Simulation summary

r2SCAN+SOC run on CaRuGa2 in Pnma, (100) surface, 7.3 Å thick finished: electronic density of states near the Fermi level (within about 0.2 eV) = 0.482 states/eV per atom
AM05 run on LaZrPd2 in P4/mmm, (110) surface, 4.7 Å thick finished: electronic density of states near the Fermi level (within about 0.2 eV) = 1.218 states/eV per atom
r²SCAN run on Au2SiTe4, (101)-oriented film, ≈10-Å-thick layer, indices in the ordered crystal's lattice basis finished: electronic density of states near the Fermi level (within about 0.2 eV) = 0.599 states/eV per atom
r2SCAN+SOC run on HfWSi2C4 in P3m1, (11-20) surface, 4.8 Å thick finished: electronic density of states near the Fermi level (within about 0.2 eV) = 0.251 states/eV per atom